DFT results

Task: estimate the DFT (r2SCAN) result for Mg3ReN4 (Pmn21).
Answer: shear modulus of elasticity 52 GPa and elastic modulus (E) 137 GPa